Computed values

[r2SCAN+rVV10] HfO2(-111) (monoclinic, hydroxylated, 2.3 terminal OH nm⁻² + 2.3 bridging OH nm⁻²), surface O atom (bonded to 2 Hf, and to Zn of the adsorbate; 0.7 Å below the adsorbate-free surface's top heavy atom) beside the adsorbed product of the step O-H* + ZnEt2 → O-ZnEt* + C2H6, coverage 0.76 × 10¹⁴ cm⁻² (remark: the product may have lower forms): min. O-Hf bond distance = 2.06 Å, longest O-Hf bond distance = 2.10 Å, surface–adsorbate O–Zn bond length = 1.88 Å